Calculated properties

DFT (PBEsol) predicts that a neutral N vacancy (next to 6 Ti) in Hf2Ti2CN3 (R-3m) (32-atom cell, from the pure elements) (remark: doubtful: it includes the strain energy of another functional's geometry) has a defect formation energy of 3.13 eV.

MACE-MPA-0 (machine-learned potential) gives a neutral missing Si atom (next to 1 Mo, 5 Si and 4 W) in ordered W0.5Mo0.5Si2 (P4/mmm) (24-atom cell, from the pure elements) a defect formation energy of 2.21 eV.